PBEsol gives Hf5Zr3Pt2Cu2 (Cm) a volume of 18.7 Å3/atom.
r²SCAN predicts that the (1 0 1) surface plane of tetragonal Ge4 Pd5 Pt4 (I4/m) (3.7 Å thick) has an E_vac − E_F of 4.70 eV.
OFR2 gives neutral interstitial Pt (Pt_i) in trigonal Al1 Cu1 Mg3 Pt1 Y3 (P3) (27-atom cell, μ_i = μ_i(pure element)) (remark: doubtful: it includes the strain energy of another functional's geometry) a formation energy E_f of -1.19 eV.
HSE06 gives In substituting for Hg in MgHg2SSe2 (Cmc21) (1 in 12) a calculated max. energy gap near E_F of 1.192 eV and a calculated HOMO-LUMO energy gap ΔE_HL of 0.000 eV.
r2SCAN+rVV10 gives triclinic Ge7 S1 Sb1 Se6 Te1 (P1) (two solute atoms near each other) a shortest Sb–Sb distance of 3.099 Å.
optB86b-vdW predicts that Pd3Ga (P63/mmc) has an E_f of -0.44 eV per atom.
r²SCAN gives AuBi (Fddd) a volume of 24.8 Å3/atom.
v2-sregTM gives PtBi2Se (R-3m) a mean density of states in a window of roughly ±0.4 eV centred on E_F of 0.490 states/eV per atom.